Simulation summary

tetragonal MgBa<sub>2</sub>F<sub>6</sub> [I4/mmm, no. 139] by SevenNet-0 (machine-learned potential) => volume 15.5 Å^3/atom
cubic InRhZrMg [F-43m, no. 216] by r2SCAN+SOC => volume 18.0 Å^3/atom
Zr3CoGe2 [Pnma] by MACE-MPA-0 (machine-learned potential) => volume 18.3 Å^3/atom
pyrite-type RhO<sub>2</sub> by SevenNet-l3i5 (machine-learned potential) => volume 9.8 Å^3/atom